Simulation summary

Within HSE12s, 1T-SnSe2 in P-3m1 is found to have a calculated direct band gap of 1.852 eV. As measured, SnSe2 (P-3m1) has a smallest direct gap of 1.62 eV (CdI2 type (C6), direct transition, optical absorption).
Within r²SCAN+D3(BJ)-ATM, orthorhombic PdCa$_2$O$_4$ in Cmmm, No. 65 is found to have a V/N of 14.1 Å³/atom.
hexagonal TaLiSe$_2$ in P$\bar{6}$m2, No. 187 was studied in SCAN+rVV10, where its V/N equals 18.2 Å³/atom.
Within PBEsol, Ti4CN3 in Cmmm is found to have a ρ(300 K) of 14.3 μΩ cm.
tetragonal Rh$_3$Zr$_2$Y in P4/mmm, No. 123 was studied in HSE06 (remark: doubtful), where its density of states within about 0.2 eV of the Fermi energy equals 0.618 states/eV per atom.
tetragonal AuPtW in P4/nmm, No. 129 was studied in EAM (force field) (remark: doubtful: it relaxed to a cell whose proportions differ from the given one's by over 8%), where its Voigt–Reuss–Hill shear modulus equals 23.52 GPa, its Hill Young's modulus E$_H$ equals 67.30 GPa, its elastic constant C$_{11}$ equals 207.7 GPa, its elastic constant C$_{12}$ equals 117.7 GPa, its elastic constant C$_{13}$ equals 159.9 GPa and its elastic constant C$_{33}$ equals 166.4 GPa.
Within PET-OMat-S (machine-learned potential), trigonal MgCsSbBr$_6$ in P312, No. 149 is found to have a V/N of 41.2 Å³/atom.
Within PET-OMat-S (machine-learned potential), monoclinic Al$_2$Ag$_2$Mg in C2/m, No. 12 (under 1.5 GPa) is found to have a wavenumber of the lowest-lying optical phonon at the Brillouin zone centre (negative if imaginary) of 64.75 1/cm.
rhombohedral ScK$_2$RbCl$_6$ in R$\bar{3}$, No. 148 (ε_[11$\bar{2}$0] = +0.5%, uniaxial) was studied in r²SCAN+D3(BJ) (remark: without LO-TO splitting), where its highest-frequency Γ mode without LO–TO splitting equals 289 1/cm.
cubic InSc$_3$O in Pm$\bar{3}$m, No. 221 was studied in MACE-MPA-0 (machine-learned potential), where its V/N equals 18.0 Å³/atom.
Within PBEsol, CaCo3B in Pm-3m is found to have a magnetization M of 0.38 Bohr magnetons per atom.
Within r²SCAN+rVV10, trigonal Mn$_3$LiS$_4$F$_2$ in P$\bar{3}$m1, No. 164 (ε_[11$\bar{2}$0] = -1%, uniaxial) is found to have a calculated band gap of 0.00 eV.